{"compound": "CdZnTe2", "system": "(11-20) film, about 9 Å thick ({110} on the underlying cubic axes), with Se for the outermost Te", "method": "GGA-PBE", "ionization potential [eV]": 5.36}
{"compound": "1T-TiSe2", "space_group": "P-3m1", "system": "neutral Cu interstitial, under -3.6% of biaxial strain in the (0001) plane, 27-atom cell", "method": "r2SCAN+rVV10", "density of states within about 0.4 eV of the Fermi level [states/eV per atom]": 0.322}
{"compound": "β-sodium disulfide(112̄0) slab", "space_group": "P6₃/mmc", "system": "4.5 Å slab", "method": "r2SCAN meta-GGA", "mean distance to the nearest neighbour [Å]": 2.420, "distance between the film's outermost nuclei [Å]": 2.441, "shortest distance between two atoms [Å]": 2.135}
{"compound": "Ga₄N₃P", "space_group": "P3m1", "system": "point defect Mg_Ga (site 2 of 4), on 1 of 16 sublattice sites", "method": "PET-OMat-S (machine-learned potential)", "substitution energy [eV]": -0.98}
{"compound": "Ga2AlN2Sb", "space_group": "Cm", "method": "MACE-MPA-0 (machine-learned potential)", "bulk modulus [GPa]": 43}
{"compound": "CaCu5", "space_group": "P6/mmm", "system": "Zr substituting for Ca, 1 in 6", "method": "GGA-PBEsol", "lattice constant a [Å]": 4.973, "lattice constant c [Å]": 4.018, "mean distance from the doped site to its 18 nearest neighbours [Å]": 3.041, "change in volume per atom [%]": -1.317}
{"compound": "FeCu", "space_group": "P4/mmm", "method": "PW91", "bulk modulus [GPa]": 147}
{"compound": "sodium nitrite (NaNO₂)", "space_group": "Imm2", "system": "(010) facet, 8.1 Å slab", "method": "GGA-PBEsol", "ionization potential [eV]": 6.20}
{"compound": "CaZrPt₆", "space_group": "P4/mmm", "system": "point defect Vac_Ca⁰, 32 atoms per supercell, pure elements as reference", "method": "GGA-PBE", "formation energy [eV]": 3.59}
{"compound": "HfZr₂NbN₄", "space_group": "P6̄m2", "system": "point defect C_N (next to 3 Nb and 3 Zr), on 1 of 16 sublattice sites", "method": "GGA-PBE", "remark": "doubtful: it includes the strain energy of another functional's geometry", "substitution energy [eV]": 1.30}
{"compound": "HfTiN2", "space_group": "P4/mmm", "system": "neutral N vacancy (next to 2 Hf and 4 Ti), 32-atom cell", "method": "GGA-PBEsol", "density of states within about 0.4 eV of the Fermi level [states/eV per atom]": 0.396}
{"compound": "GeSi₂C₂Sn(010) slab", "space_group": "Cm", "system": "6.9 Å slab", "method": "r2SCAN meta-GGA", "mean distance to the nearest neighbour [Å]": 1.965, "distance between the film's outermost nuclei [Å]": 6.356, "shortest distance between two atoms [Å]": 1.779}
{"compound": "GeSi₂N₄", "space_group": "P2₁/m", "system": "point defect Vac_N⁰ (site 3 of 4), 28-atom simulation cell", "method": "RPBE", "calculated widest gap near the Fermi level [eV]": 1.324, "calculated gap between filled and empty levels [eV]": 0.000}
{"compound": "InGa₃AsPSb₂(010) slab", "space_group": "Cm", "system": "4.2 Å slab", "method": "GGA-PBEsol", "surface energy [J/m2]": 0.46}
{"compound": "SnPtS₂Se₂", "space_group": "P3m1", "method": "SCAN", "calculated widest gap near the Fermi level [eV]": 0.599, "calculated gap between filled and empty levels [eV]": 0.599}
{"compound": "MgZn₂O₃", "space_group": "P3m1", "system": "point defect Vac_O⁰ (site 6 of 6), 48 atoms per supercell, pure elements as reference", "method": "GGA-PBE", "remark": "doubtful", "formation energy [eV]": 4.26}
{"compound": "ScInN2", "space_group": "R-3m", "system": "(11-20) surface, 6.5 Å film", "method": "B3LYP", "calculated band gap [eV]": 1.20}
{"compound": "NaInSeTe(100) slab", "space_group": "C2/m", "system": "4.0 Å slab", "method": "PET-OMAD-S (machine-learned potential)", "surface energy [J/m2]": 0.15}
{"compound": "Ga₂AlP₂As", "space_group": "Cm", "method": "PET-MAD-S 1.6 (machine-learned potential)", "volume [Å³/atom]": 21.1}
{"compound": "LuZrPt₂Au₂", "space_group": "Cm", "method": "GGA-PBEsol", "remark": "doubtful: it includes the strain energy of another functional's geometry", "energy of mixing from LuZrAu4 and LuZrPt4 in the C2/m structure [meV/atom]": -82.28}
{"compound": "zinc-blende InSb", "space_group": "F-43m", "system": "Pb substituting for In, 1 in 16", "method": "RPBE", "remark": "doubtful: it includes the strain energy of another functional's geometry", "substitution energy [eV]": 0.65}
{"compound": "InAlO3", "space_group": "Cm", "method": "SevenNet-0 (machine-learned potential)", "shear modulus (Hill average) [GPa]": 35.68, "Young's modulus (Hill average) [GPa]": 95.26, "highest zone-centre vibration of the computed cell [cm⁻¹]": 698.2, "Poisson's ratio (Hill average)": 0.335, "longitudinal speed of sound in a polycrystal [km/s]": 5.196, "transverse speed of sound in a polycrystal [km/s]": 2.588}
{"compound": "InGaN₂", "space_group": "C2/m", "method": "r2SCAN+D3(BJ)", "bulk modulus [GPa]": 215}
{"compound": "HfZrSSe₂Te", "system": "two-dimensional crystal", "method": "HSEsol", "electron affinity [eV]": 4.87}